First-principles data

ZnBe2S3 (Cmc21) by perturbation theory (r²SCAN) => clamped-ion permittivity ε∞ used for AMSET transport calculations 5.2
Rb2CaBiI (P4/nmm), temperature: 300, bands: hse06, carriers: electrons, doping: 19 by perturbation theory (r²SCAN) => clamped-ion permittivity ε∞ used for AMSET transport calculations 4.3
KBeB2N3 (Cmcm), temperature: 300, bands: hse06, carriers: holes, doping: 19 by perturbation theory (r²SCAN) => clamped-ion permittivity ε∞ used for AMSET transport calculations 3.2
CsBi2Br7 (P-1) by perturbation theory (r²SCAN) => clamped-ion permittivity ε∞ used for AMSET transport calculations 4.3
SiBrCl (P21/m), temperature: 300, carriers: holes, doping: 19 by r2SCAN => clamped-ion permittivity ε∞ used for AMSET transport calculations 3.4
LiCoS2 (P-3m1), temperature: 300, bands: hse06, carriers: holes, doping: 19 by perturbation theory (r²SCAN) => clamped-ion permittivity ε∞ used for AMSET transport calculations 11.6
Cs2NaBiBr6 (I4/m), temperature: 300, bands: hse06, carriers: holes, doping: 19 by perturbation theory (r²SCAN) => clamped-ion permittivity ε∞ used for AMSET transport calculations 3.4
Pb4ZrTi3O12 (PZT 25/75) (I4mm), temperature: 300, bands: hse06, carriers: holes, doping: 19 by perturbation theory (r²SCAN) => clamped-ion permittivity ε∞ used for AMSET transport calculations 5.9